{"formula": "B2Hf3Ir5", "sg": "P4/mbm, #127", "xc": "r2SCAN + SOC", "remark": "The undoped crystal's own electrons and holes change the coefficient by 10 μV/K or more up to 10²¹ per cm³ at 300 K, up to 10²¹ at 600 K and up to 10²¹ at 900 K, and the second set's often at heavier doping and lower temperature too. Those values, of which some even have their sign reversed, hang on the overlap, and on giving electrons and holes the same relaxation time. r2SCAN can close a real gap. HSE06 gives these bands no gap", "intrinsic σ/τ along the a axis at room temperature [×10¹⁸ per Ω m s]": 16, "intrinsic σ/τ along the a axis at 600 K [×10¹⁸ per Ω m s]": 17, "intrinsic σ/τ along the a axis at 900 K [×10¹⁸ per Ω m s]": 19, "intrinsic σ/τ along c at room temperature [×10¹⁸ per Ω m s]": 1400, "intrinsic σ/τ along c at 600 K [×10¹⁸ per Ω m s]": 1400, "intrinsic σ/τ along c at 900 K [×10¹⁸ per Ω m s]": 1400}
{"formula": "dzharkenite (FeSe2)", "xc": "HSE06 + SOC", "relaxation-time-normalized electrical conductivity of the undoped crystal at 900 K [×10¹⁸ per Ω m s]": 0.00086}